Crystal	Space group	Theory	Remark	Energy of formation [eV per atom]
CdZn5SSe5	#6	r2SCAN+D4	doubtful: it includes the strain energy of another functional's geometry	-0.84
Al4S4IClBr2	#1	PET-OMat-S+D3(BJ) (machine-learned potential)	-	-1.25
AgInSeS	Pm	LAK	doubtful: it includes the strain energy of another functional's geometry	-0.57
Mg3SSeTe	#8	mBEEF	-	-1.34
Zr2TiHfN4	P3m1	DFT-PBEsol	-	-1.82
BaCd2	#191	DFT-r2SCAN	doubtful: it relaxed to a cell whose proportions differ from the given one's by over 8%	-0.36
Hg2ZnSeTe2	I-4m2	LAK	-	-0.22
Y4Hf3ZrPb4	#12	PET-OMat-S (machine-learned potential)	-	-0.33
Ti4LiCu	#65	PET-OMat-S (machine-learned potential)	-	0.02
W2MoPt	Pmmm	DFT-PBEsol	-	0.07
V2BC	Amm2	DFT-PBEsol	-	-0.63
ordered Hf0.75Zr0.25S2	#6	rVV10	-	-1.69
ScGaAlN3	#107	vdW-DF-C09	-	-1.45
MgPb7SSe7	#156	optB88-vdW	doubtful: it includes the strain energy of another functional's geometry	-0.54
Nb2V3Ni	#166	DFT-HSE06	-	-0.08
CsAuHgTe2	#67	DFT-r2SCAN	-	-0.57
Zn3Ge3P3Sb2As	Cm	DFT-PBEsol	-	-0.09
Cd4ZnSeTe4	#119	DFT (LDA)	-	-0.32
Ti2HfBi	#123	DFT-PBEsol	-	-0.16
Cd4HgSSe4	#160	r2SCAN+SOC	-	-0.67
HfPt4Se9Te	#156	BEEF-vdW	-	-0.48
PdGeSe4	P2/m	DFT (LDA)	-	-0.25
Li2IBr	I-42d	r2SCAN+D3(BJ)-ATM	-	-1.72
Sc3ZnAlIn	#139	DFT-PBEsol	-	-0.45